When the initial uptake of MoCl5 with no inhibitor on bare molybdenum(110) versus amorphous SiO₂, OH coverage 4.1 nm⁻² (precursor supplied at 10 Pa) is calculated with transition-state theory on r2SCAN+rVV10 (no better than guessing on published processes) (remark: this method missed its lab check on sticking probabilities; first steps on ideal surfaces, not a film's selectivity; one patch of a glass that a learned potential made; the slab has a lower form; this approach missed its lab check on selectivity; uptake on Mo(110) may be too high; uptake on SiO2 may be too low), the log10 of the ratio of the uptake rate on Mo(110) to that on SiO₂ at 250 °C is 1.0, the log10 of the ratio of the uptake rate on Mo(110) to that on SiO₂ at 400 °C is 1.8 and the log10 of the ratio of the uptake rate on Mo(110) to that on SiO₂ at 550 °C is 2.2.